DFT results

Calculations on a surface Cu atom (bonded to 8 Cu, and to N of the adsorbate; 0.1 Å above the adsorbate-free surface's top heavy atom; one of 4 alike) beside intact adsorbed NO on adsorbate-free Cu(100) (areal coverage of 0.99 per square nanometer) with r2SCAN+rVV10 yield a shortest bond length Cu-Cu of 2.50 Å, a longest bond length Cu-Cu of 2.59 Å and a bond length Cu-N (to the adsorbate) of 2.06 Å.